Computed values

With HSE06 + SOC, we obtain for the junction between InAs0.625P0.375 and InAs0.125P0.875 grown on InAs0.25P0.75(001) a conduction band offset Ec(InAs0.125P0.875) − Ec(InAs0.625P0.375) of 0.228 eV, a valence band offset Ev(InAs0.625P0.375) − Ev(InAs0.125P0.875) of 0.272 eV, a computed energy gap of InAs0.625P0.375 of 0.688 eV and a computed energy gap of InAs0.125P0.875 of 1.19 eV.

Calculations on the junction between Si0.84375Ge0.15625 and Si0.96875Ge0.03125 grown on Si(001) with HSE06 + SOC yield a conduction band offset Ec(Si0.96875Ge0.03125) − Ec(Si0.84375Ge0.15625) of -0.0343 eV, a valence band offset Ev(Si0.84375Ge0.15625) − Ev(Si0.96875Ge0.03125) of 0.130 eV, a computed energy gap of Si0.84375Ge0.15625 of 1.00 eV and a computed energy gap of Si0.96875Ge0.03125 of 1.10 eV.

Calculations on the junction between Si0.59375Ge0.40625 and Si0.375Ge0.625 grown on Si(001) with HSE06 + SOC yield a conduction band offset Ec(Si0.375Ge0.625) − Ec(Si0.59375Ge0.40625) of 0.0902 eV, a valence band offset Ev(Si0.59375Ge0.40625) − Ev(Si0.375Ge0.625) of -0.229 eV, a computed energy gap of Si0.59375Ge0.40625 of 0.831 eV and a computed energy gap of Si0.375Ge0.625 of 0.693 eV.

With HSE06 + SOC, we obtain for Al0.0625Ga0.9375P/In0.1875Ga0.8125As0.375P0.625 on GaP(001) a conduction band offset Ec(In0.1875Ga0.8125As0.375P0.625) − Ec(Al0.0625Ga0.9375P) of -0.0167 eV, a valence band offset Ev(Al0.0625Ga0.9375P) − Ev(In0.1875Ga0.8125As0.375P0.625) of -0.444 eV, a computed energy gap of Al0.0625Ga0.9375P of 2.22 eV and a computed energy gap of In0.1875Ga0.8125As0.375P0.625 of 1.76 eV.

With HSE06 + SOC, we obtain for the junction between In0.3125Al0.6875As0.3125Sb0.6875 and In0.3125Al0.4375Ga0.25As0.4375Sb0.5625 grown on GaSb(001) a conduction band offset Ec(In0.3125Al0.4375Ga0.25As0.4375Sb0.5625) − Ec(In0.3125Al0.6875As0.3125Sb0.6875) of -0.446 eV, a valence band offset Ev(In0.3125Al0.6875As0.3125Sb0.6875) − Ev(In0.3125Al0.4375Ga0.25As0.4375Sb0.5625) of -0.0118 eV, a computed energy gap of In0.3125Al0.6875As0.3125Sb0.6875 of 1.34 eV and a computed energy gap of In0.3125Al0.4375Ga0.25As0.4375Sb0.5625 of 0.880 eV.

Calculations on the junction between ZnS0.375Te0.625 and Hg0.0625Mg0.9375Se grown on InP(001) with HSE06 + SOC yield a conduction band offset Ec(Hg0.0625Mg0.9375Se) − Ec(ZnS0.375Te0.625) of 0.000907 eV, a valence band offset Ev(ZnS0.375Te0.625) − Ev(Hg0.0625Mg0.9375Se) of 1.28 eV, a computed energy gap of ZnS0.375Te0.625 of 1.85 eV and a computed energy gap of Hg0.0625Mg0.9375Se of 3.13 eV.

With a dielectric-dependent hybrid + SOC, we obtain for the junction between β-Al0.75In0.25GaO3 and β-AlIn0.5Ga0.5O3 grown on β-Ga2O3(010) a conduction band offset Ec(β-AlIn0.5Ga0.5O3) − Ec(β-Al0.75In0.25GaO3) of -0.469 eV, a computed energy gap of β-Al0.75In0.25GaO3 of 5.54 eV and a computed energy gap of β-AlIn0.5Ga0.5O3 of 5.14 eV.

Calculations on Hg0.3125Mg0.6875Se/MgSe on InP(110) with HSE06 + SOC yield a conduction band offset Ec(MgSe) − Ec(Hg0.3125Mg0.6875Se) of 0.974 eV, a valence band offset Ev(Hg0.3125Mg0.6875Se) − Ev(MgSe) of 0.662 eV, a computed energy gap of Hg0.3125Mg0.6875Se of 1.90 eV and a computed energy gap of MgSe of 3.53 eV.

Calculations on the junction between GaAs and Al0.5625Ga0.4375As0.875P0.125 grown on GaAs(001) with HSE06 + SOC yield a conduction band offset Ec(Al0.5625Ga0.4375As0.875P0.125) − Ec(GaAs) of 0.258 eV, a valence band offset Ev(GaAs) − Ev(Al0.5625Ga0.4375As0.875P0.125) of 0.375 eV, a computed energy gap of GaAs of 1.30 eV and a computed energy gap of Al0.5625Ga0.4375As0.875P0.125 of 1.94 eV.

Calculations on the junction between In0.4375Al0.25Ga0.3125As0.875P0.125 and In0.875Al0.125P grown on In0.8125Ga0.1875As(110) with HSE06 + SOC yield a conduction band offset Ec(In0.875Al0.125P) − Ec(In0.4375Al0.25Ga0.3125As0.875P0.125) of 0.162 eV, a valence band offset Ev(In0.4375Al0.25Ga0.3125As0.875P0.125) − Ev(In0.875Al0.125P) of 0.335 eV, a computed energy gap of In0.4375Al0.25Ga0.3125As0.875P0.125 of 0.682 eV and a computed energy gap of In0.875Al0.125P of 1.18 eV.

Calculations on the junction between Si0.25Ge0.65625Sn0.09375 and Ge grown on Ge(001) with HSE06 + SOC yield a conduction band offset Ec(Ge) − Ec(Si0.25Ge0.65625Sn0.09375) of -0.0473 eV, a valence band offset Ev(Si0.25Ge0.65625Sn0.09375) − Ev(Ge) of -0.0277 eV, a computed energy gap of Si0.25Ge0.65625Sn0.09375 of 0.791 eV and a computed energy gap of Ge of 0.716 eV.

Calculations on the junction between GaSb and In0.8125Ga0.1875P0.8125Sb0.1875 grown on Al0.375Ga0.625Sb(110) with HSE06 + SOC yield a conduction band offset Ec(In0.8125Ga0.1875P0.8125Sb0.1875) − Ec(GaSb) of -0.719 eV, a valence band offset Ev(GaSb) − Ev(In0.8125Ga0.1875P0.8125Sb0.1875) of 0.569 eV, a computed energy gap of GaSb of 0.538 eV and a computed energy gap of In0.8125Ga0.1875P0.8125Sb0.1875 of 0.388 eV.

With HSE06 + SOC, we obtain for the junction between Si0.59375Ge0.40625 and Si0.9375Sn0.0625 grown on Si0.5Ge0.5(110) a conduction band offset Ec(Si0.9375Sn0.0625) − Ec(Si0.59375Ge0.40625) of -0.171 eV, a valence band offset Ev(Si0.59375Ge0.40625) − Ev(Si0.9375Sn0.0625) of 0.131 eV, a computed energy gap of Si0.59375Ge0.40625 of 1.00 eV and a computed energy gap of Si0.9375Sn0.0625 of 0.962 eV.

Calculations on the junction between GaSb and In0.375Al0.625As0.8125Sb0.1875 grown on GaSb(001) with HSE06 + SOC yield a conduction band offset Ec(In0.375Al0.625As0.8125Sb0.1875) − Ec(GaSb) of -0.151 eV, a valence band offset Ev(GaSb) − Ev(In0.375Al0.625As0.8125Sb0.1875) of 0.588 eV, a computed energy gap of GaSb of 0.589 eV and a computed energy gap of In0.375Al0.625As0.8125Sb0.1875 of 1.03 eV.

Calculations on β-Al0.75Ga1.25O3/β-AlGaO3 on β-Al0.75Ga1.25O3(010) with a dielectric-dependent hybrid + SOC yield a conduction band offset Ec(β-AlGaO3) − Ec(β-Al0.75Ga1.25O3) of 0.334 eV, a computed energy gap of β-Al0.75Ga1.25O3 of 5.97 eV and a computed energy gap of β-AlGaO3 of 6.34 eV.

Calculations on Si0.09375Ge0.90625/Si0.15625Ge0.84375 on Si0.25Ge0.75(001) with HSE06 + SOC yield a conduction band offset Ec(Si0.15625Ge0.84375) − Ec(Si0.09375Ge0.90625) of 0.0259 eV, a valence band offset Ev(Si0.09375Ge0.90625) − Ev(Si0.15625Ge0.84375) of 0.0668 eV, a computed energy gap of Si0.09375Ge0.90625 of 0.806 eV and a computed energy gap of Si0.15625Ge0.84375 of 0.899 eV.

Calculations on ZnS/ZnSe on ZnS0.75Se0.25(110) with HSE06 + SOC yield a conduction band offset Ec(ZnSe) − Ec(ZnS) of -0.0487 eV, a valence band offset Ev(ZnS) − Ev(ZnSe) of -0.891 eV, a computed energy gap of ZnS of 3.24 eV and a computed energy gap of ZnSe of 2.30 eV.

With HSE06 + SOC, we obtain for the junction between Al0.4375Ga0.5625As and MgS0.5625Se0.4375 grown on In0.6875Al0.3125P(110) (remark: this method failed a lab check: barrier for electrons) a conduction band offset Ec(MgS0.5625Se0.4375) − Ec(Al0.4375Ga0.5625As) of 0.160 eV.

Calculations on the junction between GaAs0.625Sb0.375 and GaAs0.75Sb0.25 grown on InP(001) with HSE06 + SOC yield a conduction band offset Ec(GaAs0.75Sb0.25) − Ec(GaAs0.625Sb0.375) of -0.0894 eV, a valence band offset Ev(GaAs0.625Sb0.375) − Ev(GaAs0.75Sb0.25) of 0.0528 eV, a computed energy gap of GaAs0.625Sb0.375 of 0.637 eV and a computed energy gap of GaAs0.75Sb0.25 of 0.600 eV.

With HSE06 + SOC, we obtain for the junction between GaAs and In0.3125Al0.25Ga0.4375P grown on In0.3125Al0.25Ga0.4375P(001) a conduction band offset Ec(In0.3125Al0.25Ga0.4375P) − Ec(GaAs) of 0.147 eV, a valence band offset Ev(GaAs) − Ev(In0.3125Al0.25Ga0.4375P) of 0.661 eV, a computed energy gap of GaAs of 1.37 eV and a computed energy gap of In0.3125Al0.25Ga0.4375P of 2.18 eV.

Calculations on In0.625Al0.0625Ga0.3125P/In0.625Al0.375P on GaAs(001) with HSE06 + SOC yield a conduction band offset Ec(In0.625Al0.375P) − Ec(In0.625Al0.0625Ga0.3125P) of 0.202 eV, a valence band offset Ev(In0.625Al0.0625Ga0.3125P) − Ev(In0.625Al0.375P) of 0.145 eV, a computed energy gap of In0.625Al0.0625Ga0.3125P of 1.84 eV and a computed energy gap of In0.625Al0.375P of 2.19 eV.

With HSE06 + SOC, we obtain for the junction between Si0.09375Ge0.90625 and Si0.875Ge0.125 grown on Si0.25Ge0.75(001) a conduction band offset Ec(Si0.875Ge0.125) − Ec(Si0.09375Ge0.90625) of -0.641 eV, a valence band offset Ev(Si0.09375Ge0.90625) − Ev(Si0.875Ge0.125) of 0.496 eV, a computed energy gap of Si0.09375Ge0.90625 of 0.806 eV and a computed energy gap of Si0.875Ge0.125 of 0.662 eV.

With a dielectric-dependent hybrid + SOC, we obtain for the junction between BaTiO3 and Ba0.5Sr0.5Hf0.25Ti0.75O3 grown on KNbO3(001) (remark: this method failed a lab check: barrier for electrons) a conduction band offset Ec(Ba0.5Sr0.5Hf0.25Ti0.75O3) − Ec(BaTiO3) of 0.0274 eV.

Calculations on the junction between GaP and GaAs grown on GaAs0.8125P0.1875(001) with HSE06 + SOC yield a conduction band offset Ec(GaAs) − Ec(GaP) of -0.00393 eV, a valence band offset Ev(GaP) − Ev(GaAs) of -0.364 eV, a computed energy gap of GaP of 1.72 eV and a computed energy gap of GaAs of 1.35 eV.